Crystal	Space group	Case	Method	Remark	Result
Ge8Se7S	P-1	-	r2SCAN+D4	-	formation energy -0.23 eV atom⁻¹
AgCuAl2S4	I-42m	-	HSE06	-	calculated energy gap 2.58 eV
Mg3TeSe2	Cc	neutral Te-site vacancy	r2SCAN+rVV10	-	total magnetic moment change ΔM upon vacancy formation 0.00 μB
Ti3Cu2	P4/nmm	-	r2SCAN	-	ρ 6.08 g cm⁻³; formation energy with respect to competing phases 13 meV/atom; E_coh 4.48 eV atom⁻¹; electronic density of states at the Fermi level N(EF) 0.54 per eV per atom
Ti5Te8	C2/m	double counting: fixed, kelvin: 600	r2SCAN+DMFT at 600 K with a fixed double counting, paramagnetic	-	DMFT-calculated electronic gap of the paramagnet 0.0 eV; m*/m_band (DMFT) 1.43; Sommerfeld coefficient γ per formula unit from DMFT 39.2 mJ/(mol K²); maximum persistent local magnetic moment along one axis in the paramagnetic state (DMFT) 0.42 μB; maximum instantaneous local moment along a single axis (DMFT) 1.58 μB
ZrBe2	P6/mmm	(10-12) surface plane	r2SCAN	-	work function φ 3.72 eV
GdCu4Au	F-43m	-	r2SCAN	the magnetic order is undecided	maximum local magnetic moment 7.06 μB; spontaneous magnetization 0.95 T; abs((N_↑ − N_↓)/(N_↑ + N_↓)) at EF 29 %; energetic preference for ferromagnetism over the lowest-lying alternative ordering 0.0 meV per magnetic atom
Rb2SeCl4	P4/mmm	-	r2SCAN	-	mean atomic volume 33.5 Å³ per atom
MgInGaO4	R3m	gap: HSE06, wavelength: 589, thickness: 500	an independent-particle absorption spectrum (r2SCAN, shifted to HSE06's gap)	-	calculated blueshift of the optical absorption onset from the electronic band gap 0.19 eV; refractive index at 589 nm 1.89; birefringence value (Δn) at λ = 589 nm 0.027
GdIrIn	P-62m	-	r2SCAN	-	rms group velocity of electrons at the Fermi energy 2.87 10⁵ m/s; a-axis plasma energy ħω_p 2.05 eV; ωp,b 2.05 eV; Drude plasma frequency for E ∥ c 3.17 eV
Pd2Au	C2/c	-	r2SCAN	-	mean atomic volume 15.8 Å³ per atom
ZnTi3N2	P63/mmc	dilute B solute	PBEsol	-	enthalpy of solution of B substituting for N -0.50 eV; solution energy of B on the N site at saturation 0.84 eV; ΔV per B-for-N substitution 3.3 Å3
NbSb2	C2/m	(20-1) surface plane	RPBE	-	RPBE adsorption energy of H 0.14 eV
6H-SiC	P63mc	B on C's site	the study of a defect (r2SCAN, along one configuration coordinate)	-	Huang-Rhys factor of the defect 3.7; width of the acceptor-related luminescence band at room temperature 0.42 eV
BaCa2(AsO4)2	C2/c	-	r2SCAN+rVV10	-	mean atomic volume 13.5 Å³ per atom
YIn2Sn	P4/mmm	(221) surface plane	r2SCAN	-	work function φ 3.92 eV
Na3Ca3AlSb4	P63mc	(10-10) surface plane	r2SCAN	on (10−10), C next to Ca and Na, H to Ca, Na and Sb	Ea(CH4* dissociation, r2SCAN) 1.50 eV; DFT-r2SCAN reaction barrier for CH4 dissociation starting from the free molecule and clean surface 1.299 eV; CH4 dissociation TS energy (r2SCAN) 1.30 eV
Zr3Bi2Te	P63/mmc	-	r2SCAN+rVV10	-	mean atomic volume 26.1 Å³ per atom
CaY3Ir8	R3m	-	r2SCAN	-	bulk elastic modulus 205 GPa
GdIn3	Pm-3m	-	r2SCAN	-	shear modulus μ 31 GPa; E-modulus 78 GPa
ilmenite-type CuVO3	R-3	neutral O-site vacancy	r2SCAN+rVV10 with the RPA's correction	-	oxygen vacancy energy E_vac with the random-phase approximation (RPA) correction 3.88 eV
TbZn3P3	P63/mmc	-	r2SCAN	-	formation energy -0.75 eV atom⁻¹
CdSeO3	Pnma	-	HSE06	-	calculated minimum direct energy gap 4.91 eV; calculated band-gap energy (incl. SOC) 4.75 eV
TiV3C2As2	P3m1	(01-11) surface plane	PBEsol	-	surface energy per unit area 2.08 J/m^2